First-principles data

A (001) film of MnAl2Ge (about 8 Å thick (on the ordered crystal's own axes), with Ga for the outermost Al) was studied in HSE06, where its near-Fermi-level density of states (DOS, window half-width ≈ 0.2 eV) equals 0.383 states/eV per atom, its electron spin polarization in an energy window around E$_{F}$ equals -29.40 % and its maximum site-projected spin moment equals 3.367 μ_B.
The (110) surface plane of intermetallic Mn$_{5}$Fe$_{2}$Ni$_{3}$ in Cmmm, No. 65 (d$_{slab}$ = 6.9 Å) was studied in r²SCAN (remark: doubtful: this method may have relaxed the cell to another structure than the given one), where its near-Fermi-level density of states (DOS, window half-width ≈ 0.2 eV) equals 0.444 states/eV per atom, its electron spin polarization in an energy window around E$_{F}$ equals -16.92 % and its maximum site-projected spin moment equals 4.048 μ_B.
Within HSE06, the (11-20) surface plane of Pd$_{2}$NiSb$_{6}$ (palladium nickel antimonide) in P-31m, No. 162 (d$_{slab}$ = 13.2 Å) is found to have a near-Fermi-level density of states (DOS, window half-width ≈ 0.2 eV) of 0.309 states/eV per atom.
Within HSE06, the (11-20) surface plane of intermetallic Ir$_{2}$Co$_{3}$Ag in P3m1, No. 156 (d$_{slab}$ = 5.3 Å) (remark: doubtful: the run may have ended in a false, metastable or unconverged electronic or spin state) is found to have a near-Fermi-level density of states (DOS, window half-width ≈ 0.2 eV) of 0.349 states/eV per atom and an electron spin polarization in an energy window around E$_{F}$ of -29.05 %.
Within HSE03+SOC, intermetallic Mg$_{3}$Au$_{2}$In in P4/mmm, No. 123 (remark: doubtful) is found to have a near-Fermi-level density of states (DOS, window half-width ≈ 0.2 eV) of 0.301 states/eV per atom.
The (110) surface plane of Au$_{8}$Ge (gold germanide) in I4/mmm, No. 139 (d$_{slab}$ = 12.3 Å) was studied in EV93, where its near-Fermi-level density of states (DOS, window half-width ≈ 0.2 eV) equals 0.291 states/eV per atom.
The (110) surface plane of intermetallic WMo$_{2}$Cr in P4mm, No. 99 (d$_{slab}$ = 6.5 Å) was studied in PBEsol, where its near-Fermi-level density of states (DOS, window half-width ≈ 0.2 eV) equals 0.867 states/eV per atom.
Within LDA+SOC, NpAsTe in P4/nmm, No. 129 is found to have a near-Fermi-level density of states (DOS, window half-width ≈ 0.2 eV) of 2.182 states/eV per atom, a maximum site-projected spin moment of 3.005 μ_B and a maximum absolute m$_{orb}$ over all atomic sites of 3.409 μ_B.